Within DFT (r2SCAN), Ca1 Cd2 (Imma, #74) is found to have a mean net atomic charge of Ca from Bader analysis of 1.38 e and a mean net atomic charge of Cd from Bader analysis of -0.69 e. Al2 B2 Co5 Ge1 (P4/mbm, #127) was studied in DFT (r2SCAN), where its mean net atomic charge of Co from Bader analysis equals -0.60 e, its mean net atomic charge of Al from Bader analysis equals 2.11 e, its mean net atomic charge of Ge from Bader analysis equals -0.01 e and its mean net atomic charge of B from Bader analysis equals -0.61 e. Within DFT (r2SCAN), Sr6Sc2Al4O15 (C2) is found to have a mean net atomic charge of Sr from Bader analysis of 1.61 e, a mean net atomic charge of Sc from Bader analysis of 2.11 e, a mean net atomic charge of Al from Bader analysis of 2.54 e and a mean net atomic charge of O from Bader analysis of -1.60 e. Ga1 Nb1 O4 (I41md, #109) was studied in DFT (r2SCAN), where its mean net atomic charge of Ga from Bader analysis equals 2.06 e, its mean net atomic charge of Nb from Bader analysis equals 2.92 e and its mean net atomic charge of O from Bader analysis equals -1.24 e. Within DFT (r2SCAN), Be1 F4 K2 (Pnma, #62) is found to have a mean net atomic charge of K from Bader analysis of 0.90 e, a mean net atomic charge of Be from Bader analysis of 1.77 e and a mean net atomic charge of F from Bader analysis of -0.89 e. Co1 Ge13 P1 Si17 (P1, #1) was studied in DFT (r2SCAN), where its mean net atomic charge of Co from Bader analysis equals -0.07 e, its mean net atomic charge of Ge from Bader analysis equals -0.17 e, its mean net atomic charge of Si from Bader analysis equals 0.19 e and its mean net atomic charge of P from Bader analysis equals -0.90 e. Pd1 Ru1 Sb2 Zr2 (I-42d, #122) was studied in DFT (r2SCAN), where its mean net atomic charge of Zr from Bader analysis equals 1.62 e, its mean net atomic charge of Ru from Bader analysis equals -1.26 e, its mean net atomic charge of Pd from Bader analysis equals -1.19 e and its mean net atomic charge of Sb from Bader analysis equals -0.39 e. Within DFT (r2SCAN), Al1 In1 Sr1 (Ima2, #46) is found to have a mean net atomic charge of Sr from Bader analysis of 1.30 e, a mean net atomic charge of In from Bader analysis of -0.93 e and a mean net atomic charge of Al from Bader analysis of -0.37 e. Within DFT (r2SCAN), In1 Nb1 Pd14 (P4/mmm, #123) is found to have a mean net atomic charge of Nb from Bader analysis of 1.58 e, a mean net atomic charge of Pd from Bader analysis of -0.18 e and a mean net atomic charge of In from Bader analysis of 0.90 e. Al5 Mn1 Rh4 (P4/mmm, #123) was studied in DFT (r2SCAN), where its mean net atomic charge of Mn from Bader analysis equals -0.62 e, its mean net atomic charge of Rh from Bader analysis equals -2.14 e and its mean net atomic charge of Al from Bader analysis equals 1.84 e. WNi9Sn2 (P4/mmm) was studied in DFT (r2SCAN), where its mean net atomic charge of W from Bader analysis equals 0.83 e, its mean net atomic charge of Ni from Bader analysis equals -0.21 e and its mean net atomic charge of Sn from Bader analysis equals 0.52 e. H5 Rb3 Zn1 (I4/mcm, #140) was studied in DFT (r2SCAN), where its mean net atomic charge of Rb from Bader analysis equals 0.80 e, its mean net atomic charge of Zn from Bader analysis equals 0.59 e and its mean net atomic charge of H from Bader analysis equals -0.60 e. Ni1 Pt14 W1 (P4/mmm, #123) was studied in DFT (r2SCAN), where its mean net atomic charge of W from Bader analysis equals 1.49 e, its mean net atomic charge of Ni from Bader analysis equals 0.59 e and its mean net atomic charge of Pt from Bader analysis equals -0.15 e. As3 Fe2 Mn3 Rh1 (Amm2, #38) was studied in DFT (r2SCAN), where its mean net atomic charge of Mn from Bader analysis equals 0.84 e, its mean net atomic charge of Fe from Bader analysis equals 0.18 e, its mean net atomic charge of Rh from Bader analysis equals -0.48 e and its mean net atomic charge of As from Bader analysis equals -0.80 e. Within DFT (r2SCAN), H1 I1 O6 Sr2 (P1, #1) is found to have a mean net atomic charge of Sr from Bader analysis of 1.67 e, a mean net atomic charge of H from Bader analysis of 0.61 e, a mean net atomic charge of I from Bader analysis of 3.56 e and a mean net atomic charge of O from Bader analysis of -1.25 e. Bi1 Ge3 La2 Rh4 (P-4m2, #115) was studied in DFT (r2SCAN), where its mean net atomic charge of La from Bader analysis equals 1.60 e, its mean net atomic charge of Rh from Bader analysis equals -0.80 e, its mean net atomic charge of Ge from Bader analysis equals -0.04 e and its mean net atomic charge of Bi from Bader analysis equals 0.13 e. Within DFT (r2SCAN), Ir5 Mg1 Mo4 (P4/mmm, #123) is found to have a mean net atomic charge of Mg from Bader analysis of 1.59 e, a mean net atomic charge of Mo from Bader analysis of 0.90 e and a mean net atomic charge of Ir from Bader analysis of -1.04 e. BaInGe2 (Pnma) was studied in DFT (r2SCAN), where its mean net atomic charge of Ba from Bader analysis equals 1.23 e, its mean net atomic charge of In from Bader analysis equals 0.15 e and its mean net atomic charge of Ge from Bader analysis equals -0.69 e. Rb6Au2OF (R-3m) was studied in r²SCAN+rVV10, where its mean net atomic charge of Rb from Bader analysis equals 0.75 e, its mean net atomic charge of Au from Bader analysis equals -1.06 e, its mean net atomic charge of O from Bader analysis equals -1.47 e and its mean net atomic charge of F from Bader analysis equals -0.89 e. Within r²SCAN+rVV10, RbLi2AsSe4 (I-42m) is found to have a mean net atomic charge of Rb from Bader analysis of 0.78 e, a mean net atomic charge of Li from Bader analysis of 0.90 e, a mean net atomic charge of As from Bader analysis of 0.69 e and a mean net atomic charge of Se from Bader analysis of -0.82 e. Within DFT (r2SCAN), Rh2 Sc7 Te2 (Imm2, #44) is found to have a mean net atomic charge of Sc from Bader analysis of 1.35 e, a mean net atomic charge of Rh from Bader analysis of -3.06 e and a mean net atomic charge of Te from Bader analysis of -1.66 e. CuMnFeTe3 (P21/m) was studied in r²SCAN+rVV10, where its mean net atomic charge of Cu from Bader analysis equals 0.16 e, its mean net atomic charge of Mn from Bader analysis equals 0.84 e, its mean net atomic charge of Fe from Bader analysis equals 0.38 e and its mean net atomic charge of Te from Bader analysis equals -0.46 e. Within DFT (r2SCAN), GeTe2F12 (Pnnm) is found to have a mean net atomic charge of Ge from Bader analysis of 2.82 e, a mean net atomic charge of Te from Bader analysis of 2.82 e and a mean net atomic charge of F from Bader analysis of -0.70 e. Au2 Ir1 Sr6 (Pnnm, #58) was studied in DFT (r2SCAN), where its mean net atomic charge of Sr from Bader analysis equals 1.08 e, its mean net atomic charge of Ir from Bader analysis equals -2.61 e and its mean net atomic charge of Au from Bader analysis equals -1.95 e.